Calculated properties

Task: estimate the r²SCAN+rVV10 result for a surface Al atom (bonded to 3 N, and to Cl of the adsorbate; 1.7 Å below the adsorbate-free surface's top heavy atom) beside reacted HCl (split into Cl (on Al) and H (on F)) on AlN(0001) with a 3:4 ratio of adsorbed F to top-layer Al (coverage 1.00 per nm²) (remark: the slab has an unscreened polarization field; other products may be lower).
Answer: shortest bond length Al-N 1.87 Å, longest bond length Al-N 1.90 Å and bond length Al-Cl (to the adsorbate) 2.21 Å